DFT results

Q: What does r²SCAN+rVV10 give for Bi1 I3 Rb4 Sn1 (R3m)?
A: The enthalpy of formation is -1.22 eV/atom.

Task: estimate the r2SCAN result for ScPdAs (P-62m).
Answer: enthalpy of formation -1.20 eV/atom

Task: estimate the r²SCAN+rVV10 result for Cl2 O11 Ti3 W2 (P1).
Answer: enthalpy of formation -2.61 eV/atom

Task: estimate the r2SCAN result for lithium aluminum sulfate (LiAl(SO$_{4}$)$_{2}$) (P$\bar{4}$).
Answer: enthalpy of formation -1.97 eV/atom

Task: estimate the PBE result for Hf1 O5 W1 (P$\bar{1}$).
Answer: enthalpy of formation -2.68 eV/atom

Task: estimate the PBE result for SrAu2Al3 (P6/mmm).
Answer: enthalpy of formation -0.54 eV/atom

Q: What does vdW-DF3-opt2 give for H1 S2 Sc1 (Cmc2$_{1}$)?
A: The enthalpy of formation is -1.30 eV/atom.

Task: estimate the r2SCAN result for Cs2NaLaP2 (P21/m).
Answer: enthalpy of formation -0.83 eV/atom

In the lab, Nd2O3 (P-3m1) shows a formation enthalpy of -1807 kJ/mol (298.15 K).
Task: estimate the r2SCAN result for neodymium oxide (Nd$_{2}$O$_{3}$) (R$\bar{3}$c).
Answer: enthalpy of formation -3.59 eV/atom

Task: estimate the r2SCAN result for As2 Be1 Ti6 (P$\bar{6}$2m).
Answer: enthalpy of formation -0.71 eV/atom

Q: What does PBE give for Y(AsF6)F2 (P2/m)?
A: The enthalpy of formation is -2.85 eV/atom.

As measured, CuBr (F-43m) has a formation enthalpy of -104.6 kJ/mol, or -0.5421 eV/atom (298 K).
Task: estimate the r²SCAN+D4 result for CuBr (Cmcm).
Answer: enthalpy of formation -0.24 eV/atom